Simulation summary

We ran a mean-field microkinetic model on rev-vdW-DF2 (worse than guessing on published processes) on the CpRh(C2H4)2/purge/O₂/purge/H₂/purge recipe for thermal ALD of Rh on Rh(111) (doses: 10 Pa for 2 s then 100 Pa for 10 s then 100 Pa for 10 s, with 5 s purges) (remark: this model missed its lab check; the model has no sink for the precursor's carbon, so any that stays limits growth; no sign that the precursor is stable; the precursor may go on decomposing, so the real window may end far lower; the film may be impure) and found that its atomic layer deposition window, upper temperature (scanned 50–400 °C) is 400 °C.